Task: estimate the DFT (PBEsol) result for IrCu<sub>4</sub>Ag (P3m1, #156) (+2% uniaxial strain along [11-20]).
Answer: mean atomic volume 13 Å³/atom

Q: What does MACE-MPA-0 (machine-learned potential) give for GaAl<sub>6</sub>NAs<sub>6</sub> (Cm, #8) (+1.2% uniaxial strain along [100])?
A: The mean atomic volume is 21 Å³/atom.

Q: What does r2SCAN+D3(BJ)-ATM give for C<sub>8</sub>H<sub>8</sub>O<sub>2</sub>Te<sub>2</sub> (P-1, #2) (+1% biaxial strain in the (001) plane)?
A: The mean atomic volume is 12 Å³/atom.

Task: estimate the PET-OMat-S (machine-learned potential) result for LiNbCoAl (P4/nmm, #129).
Answer: mean atomic volume 14 Å³/atom

Task: estimate the hybrid DFT (HSE06) result for CuGaTeS (Cc, #9) (-2% biaxial strain in the (001) plane).
Answer: mean atomic volume 22 Å³/atom

Q: What does DFT (r2SCAN) give for Mn3Fe6Co2Ni4 (P-1) (remark: doubtful)?
A: The mean atomic volume is 12 Å³/atom.

Task: estimate the hybrid DFT (HSE06) result for SnGeSi<sub>6</sub> (I-4, #82).
Answer: mean atomic volume 22 Å³/atom

Q: What does PET-MAD-S 1.6 (machine-learned potential) give for ZrCdMg2 (P4/mmm)?
A: The mean atomic volume is 21 Å³/atom.